First-principles data

CdSn5S6 [Pm], -0.75% biaxial strain in the (010) plane by r²SCAN+rVV10 => volume per atom 23.4 Å^3/atom
BiNO$_2$Sr [I4/mcm] by DFT (PBEsol) => volume per atom 14.8 Å^3/atom
ordered W$_{0.75}$Mo$_{0.25}$Te$_2$ [P$\bar{6}$m2] by rev-vdW-DF2 (remark: doubtful) => harmonic mean of the directional hole effective masses 0.511 mₑ
MnCoNi2 [Pmmm], -3% uniaxial strain along [100] by DFT-LDA => magnetic moment per atom 0.00 μB/atom
MnNi$_2$Pt [Pmm2], (010) in-plane biaxial strain of -2.4% by DFT (PBE) => magnetic moment per atom 1.20 μB/atom
Ti6Co3Al7 [Pmm2], +1.2% shear strain between [100] and [010] by PET-OMat-S (machine-learned potential) => elastic strain energy 0.667 meV atom⁻¹, shear stress component 1.216 GPa
ordered In$_{0.375}$Sc$_{0.625}$N [P3m1], in the unit cell of In$_3$Ga$_5$N$_8$ by r2SCAN meta-GGA => mean distance to the closest neighbouring atom 2.027 Å, mean bond length between the Sc site and its 4 nearest neighbours 2.016 Å
Ge2Sb2Te5 [P1], P1 order with 56% unlike pairs by PW91 => calculated electronic band gap 0.25 eV [measured: Ge2Sb2Te5 (amorphous): optical gap = 0.7 eV (approximate)]
AgNaO$_4$ [P2/m] by SevenNet-l3i5 (machine-learned potential) => volume per atom 13.4 Å^3/atom
Li$_2$MgPb [Fm$\bar{3}$m] by DFT (PBEsol) => frequency of the lowest Γ-point optical mode (negative values denote imaginary frequencies) 143.3 cm⁻¹
rocksalt titanium mononitride by DFT (PBEsol) => density of states N(E) averaged over approximately E$_F$ ± 0.2 eV 0.404 states/eV per atom, ⟨v$_F$⟩ 7.331 10⁵ m/s, shear modulus (VRH average) 200.5 GPa, Hill Young's modulus E$_H$ 492.9 GPa, elastic stiffness c11 646.3 GPa, elastic stiffness c12 132.0 GPa [measured: shear modulus = 192 GPa (cubic), Young's modulus = 340 GPa, C11 = 625 GPa (cubic), C12 = 165 GPa (cubic)]
InGa3O6 [R-3], R-3 order with 12% unlike pairs by PBE+D3(BJ) (remark: doubtful: it includes the strain energy of another functional's geometry) => E$_{form}$ -1.79 eV per atom